{"compound": "Fe₂Pd₃Pt₂", "space_group": "Cmmm, orthorhombic", "method": "r²SCAN", "ΔH_f [eV atom⁻¹]": -0.18}
{"compound": "C₁₀H₅F₃N₄S", "space_group": "P1̄, triclinic", "method": "r2SCAN+rVV10", "C11 [GPa]": 28.1, "C12 [GPa]": 10.2, "C13 [GPa]": 10.1, "C22 [GPa]": 18.4, "C23 [GPa]": 2.8, "C33 [GPa]": 49.7}
{"compound": "RbLaS₂", "space_group": "R3̄m, rhombohedral", "method": "r2SCAN+rVV10", "C11 [GPa]": 83.0, "C12 [GPa]": 25.8, "C13 [GPa]": 25.6, "C33 [GPa]": 63.2, "C44 [GPa]": 24.5, "C14 [GPa]": 8.9}
{"compound": "LaIr2Al9", "space_group": "I41/amd", "method": "r²SCAN", "Al 3p electron count per atom (filled states)": 2.1, "mean energy of the filled aluminum 3p states measured from the Fermi level [eV]": -4.35}
{"compound": "LaNb₂N₃", "space_group": "Immm, orthorhombic", "method": "r²SCAN", "modulus of the niobium nuclear quadrupole coupling e²Qq/h [MHz]": 71.1, "highest ν_NQR(Nb) [MHz]": 11.8}
{"compound": "Li₂AuSb", "space_group": "F4̄3m, cubic", "system": "Sb-121 Moessbauer spectrometry", "method": "r²SCAN", "δ(Sb) relative to InSb [mm/s]": 1.04, "quadrupolar coupling constant at the Sb nucleus [mm/s]": 0.00}
{"compound": "K₃NaBe₂F₈", "space_group": "P3̄m1, trigonal", "method": "r²SCAN", "modulus of the beryllium nuclear quadrupole coupling e²Qq/h [MHz]": 0.284, "highest ν_NQR(Be) [MHz]": 0.142}
{"compound": "RaAl₂As₂O₇", "space_group": "R32, rhombohedral", "method": "r²SCAN", "electron effective mass in the ab plane [m0]": 1.4, "electron effective mass along c [m0]": 3.1}